First-principles data

Task: estimate the LAK on r2SCAN geometries result for a Ga atom (neighbours O at 1.80, 1.80, 1.86 and 1.88 Å; nearest metal In at 2.91 Å; 2.94 Å from the defect) at an O vacancy (charge +2; the missing O was bonded to 1 In and 2 Ga; nearest metals Ga at 2.6 Å, In at 2.7 Å, In at 2.9 Å, Ga at 2.9 Å and Ga at 3.5 Å) in amorphous In-Ga oxide (In:Ga = 2:1) (remark: such values missed their lab check; a learned potential made the glass; includes a lasting rearrangement of the glass).
Answer: ⁷¹Ga C_Q 16.4 MHz and electric field gradient asymmetry parameter 0.41

Task: estimate the HSE06 ΔSCF on r2SCAN geometries result for Sc at the Ga position in zinc-blende gallium antimonide (charge 0, atom: Sb with 3 Ga at 2.64 to 2.65 Å and 1 Sc at 2.81 Å, 2.8 Å from the defect) (remark: such values missed their lab check, which had only other elements; one k-point can split like atoms by about 0.3 eV).
Answer: Sb 3d core-level shift relative to the perfect crystal -0.28 eV

Q: What does PBEsol on HSE06 geometries give for the complex formed by Cl at the O position and Ca at the Zr position in monoclinic zirconia (space group P2₁/c, #14) (charge 0, spin 1/2, on the O site with 3 Zr at a mean 2.09 Å, about C1 symmetry, nucleus: Ca with 6 O at 2.17 to 2.44 Å and 1 Cl at 2.59 Å, part of the defect, 2.31 Å from the atom with the most spin) (remark: this charge is never the stable one; the isotropic part lacks core polarization)?
A: The ⁴³Ca Fermi-contact hyperfine constant is 2.35 MHz and the anisotropic ⁴³Ca hyperfine constant b (A∥ = a + 2b) is -0.30 MHz.

Task: estimate the ωB97M-V/SMD//B3LYP-D4 result for Ta–N bond cleavage in TaO(OH)₂-NHTaO(OH)₂ (a cluster model of an oxidized tantalum nitride surface) by HCl in aqueous solution (extra explicit H2O: 3, etchant: 1 mol/L, preassociated, pathway: metal binds incoming ligand first) (remark: this method missed its lab check; includes the metal's uptake of water; the metal may hold too few waters; forms with a further bridge, which can be much lower, were left out).
Answer: G(reactant complex) − G(separated reactants) at 25 °C -124.7 kJ/mol, Gibbs free energy change at 25 °C from the separated reactants to transition state 1 (Ta-Cl bond-forming step) -114.2 kJ/mol, G(intermediate) − G(separated reactants) at 25 °C (bond intact, new non-aqua ligand on the metal) -139.2 kJ/mol, relative Gibbs energy of TS2 (Ta-N cleavage and H transfer, 25 °C, separated reactants = 0) -92.7 kJ/mol and Gibbs free energy of the product complex relative to the separated reactants at 25 °C -185.3 kJ/mol

Task: estimate the r²SCAN result for a normal Si-Si linkage near the interface of Si-lattice-matched strained Si₀.₅Ge₀.₅(001) with SiO₂ (1.6 Å into the Si0.5Ge0.5 from interface 1, total charge 0, reaction: Si-Si + NH3 → Si-NH2 + H-Si) (remark: one path at one site in one model; an end point may not be fully relaxed; not checked against measurements).
Answer: reverse reaction barrier 1.72 eV

Q: What does HSE give for a regular Ge-Ge bond near the nitrogen-incorporated GeO₂/Ge(001) interface (1.1 Å from interface 2 on the Ge side) (remark: one site in one model; one charge is only metastable; its rebonding leaves an atom further out short of a bond; this method missed its lab check)?
A: The thermodynamic charge-state transition energy (+1/0) from the top of the germanium valence band is -1.27 eV.

Task: estimate the r2SCAN on HSE06 geometries result for Pd at the Ge position in rutile germanium dioxide (space group P4₂/mnm, #136) (charge -1, spin 1/2, about C2h symmetry, nucleus: Ge with 6 O at 1.80 to 1.92 Å, 3.47 Å from the atom with the most spin, mean of 4 alike) (remark: the isotropic part lacks core polarization).
Answer: isotropic ⁷³Ge hyperfine constant -10.5 MHz and uniaxial part (A∥ − A_iso)/2 of the Ge-73 hyperfine tensor -0.39 MHz

Task: estimate the DD-PBE0 on HSE06 geometries result for Re at the Al position in wurtzite aluminum nitride (space group P6₃mc, #186) (charge -1, spin 5/2, about C3v symmetry, nucleus: Re with 4 N at 2.09 to 2.15 Å, part of the defect and with the most spin).
Answer: Voronoi spin population of the atom 3.434 electrons

Task: estimate the r2SCAN+rVV10 result for the reaction O-H* + O-Si(SiCl3)Cl2* → (O)2Si(SiCl3)Cl* + HCl (later ligand exchange; following O-H* + Si2Cl6 → O-Si(SiCl3)Cl2* + HCl; the grafted Si is bonded to one OH of the surface; SiCl3 = trichlorosilyl) on hydroxylated monoclinic HfO₂(1̄11), with 2.3 terminal OH and 2.3 bridging OH per nm² (A_cell = 1.31 nm²) (remark: a surface group had already gained or lost an atom, unlike in the equation; the starting fragment isn't quite the equation's).
Answer: zero-point energy correction to ΔE, products separated -0.13 eV

Q: What does r²SCAN give for a Si vacancy with added H near the interface of SiO2 on Si0.75Ge0.25(001) strained to Si (0.9 Å into the Si0.75Ge0.25 from interface 1) (remark: one site in one model; the defect moves or rebonds away from this site; includes a wider rearrangement of the stack; the passivant doesn't stay bonded at the defect; not checked against measurements)?
A: The ΔE_rxn for passivation at EF = (EC + EV)/2 of Si₀.₇₅Ge₀.₂₅ (molecular H₂ reservoir, negative = exothermic) is -0.65 eV.

Q: What does PBE0-D3(BJ)/SMD//B3LYP-D4 give for the cleavage of the Si–N bond in the silicon nitride model cluster Si(OH)₂F-NHSiH₃ by aqueous OH⁻ in the presence of N(CH₃)₄⁺ (3 additional explicit water molecules, 1 M preassociated etchant, associative pathway) (remark: this method missed its lab check)?
A: The free energy of the Si–N bond-breaking transition state TS4 relative to the isolated reactants at 25 °C is 1.4 kJ/mol and the Gibbs free energy of the product complex relative to the separated reactants at 25 °C is -54.4 kJ/mol.

Q: What does DD-PBE0 on HSE06 geometries give for Be on Ga's site next to Sn on Ga's site in β-Ga2O3 (space group C2/m) (charge +1, spin 1/2, on the Ga site with 4 O at a mean 1.84 Å and the Ga site with 6 O at a mean 2.00 Å, about Cs symmetry, nucleus: Ga with 6 O at 1.92 to 2.10 Å, 2.1 Å from the atom with the most spin, mean of 2 alike)?
A: The e²qQ/h for ⁶⁹Ga is 20.9 MHz and the Voronoi spin population of the atom is -0.006 electrons.

Q: What does PBE0-D3(BJ) on r2SCAN+rVV10 geometries give for the reaction Si-O + H2 → Si-H + H-O of one molecule with one Si-O bond in a-Zn₂SiO₄ (at a 1.61 Å scissile bond chosen as representative, where the attacked silicon has 4 O ligands and the leaving oxygen binds 1 Si and 2 Zn at 118° and 148° to the bond) (remark: not checked against measurements; a learned potential made the glass; the search is unsure in glasses with a metal)?
A: The encounter complex energy relative to the infinitely separated molecule and glass is -0.10 eV.

Q: What does HSE give for the complex formed by a missing Ga atom and Cd at the Ga position in wurtzite gallium nitride (space group P6₃mc, #186) (total magnetization (μB): 2 for q = -2, 1 for q = -3) (remark: the pair isn't bound at some charges; the carrier changes its orbital on the way; from an extrapolated curve; such barriers missed their lab check, and real ones can be far lower)?
A: The Eb,n (classical, CC diagram, q = -2 before capture) is 0.08 eV.

Q: What does RPBE//rev-vdW-DF2 give for Ru(cymene)(chd) adsorbed on Ru(10-15) precovered with 0.6 cymene per nm² (1.69 nm² cell, chd: 1,3-cyclohexadiene, cymene: p-cymene) (remark: the same calculation in rev-vdW-DF2 missed its lab check on clean surfaces; an adsorbate's ring lies on the surface, and has nearly left its metal; it may split as it lands; the search may have missed a lower arrangement of the layer)?
A: The surface binding energy of the adsorbate, Eb (negative if bound) is -0.91 eV and the adsorption energy relative to that on the clean surface (positive = destabilized) is 1.14 eV.

Task: estimate the r2SCAN ΔSCF on r2SCAN+rVV10 geometries result for a Sn atom (in C6H18N3Sn; bonded to 3 N, and to O of the surface) of the adsorbed product of the step O-H* + Sn(NMe2)4 → O-Sn(NMe2)3* + HNMe2 on Ge(100)-(2×1) with every dimer capped by one OH and one H, the OH groups aligned on one side of the row (surface coverage 0.78 nm⁻²) (remark: its lab check passed, but had no case like this; its calibration, in a metal, may not carry over; the product may have lower forms; less sure, as electrons probably drifted into a level that the hole pulls down).
Answer: Sn 3d5/2 binding energy (referenced to the vacuum level of the adsorbate-free surface, calibrated to one measured line) 491.18 eV